Computed values

crystal, case, theory, remark, result
HCl* on Si-terminated CoSi₂(111) precovered by SiCl* at 5.4 nm⁻², slab area 1.12 × 10⁻¹⁴ cm² per cell, rev-vdW-DF2, -, intramolecular Cl–H bond length of the adsorbed species 1.32 Å
low-density a-InGaZnO₄ model with ρ = 4.75 g·cm⁻³, O atom (of those within 4 Å) whose 1s level changes most at interstitial H (charge -1), LAK ΔSCF on r2SCAN geometries, "not checked against measurements; a learned potential made the glass; without the cell's charged background, about 0.2 eV higher per unit of positive charge; some sites aren't minima in HSE06; some sites include a lasting rearrangement of the glass; most sites probably have a lower form", "O 1s XPS binding-energy shift from the element's average in the defect-free film (mean over the 3 sites with a bonding environment of 2 In, 1 Ga and 1 Zn) 0.00 eV; O 1s core-level binding energy shift relative to the O average in the defect-free film, averaged over the 4 sites bonded to 2 In and 1 Zn -0.79 eV; O 1s XPS binding-energy shift from the element's average in the defect-free film (mean over the 7 sites with a bonding environment of 1 In, 1 Ga and 1 Zn) -0.71 eV"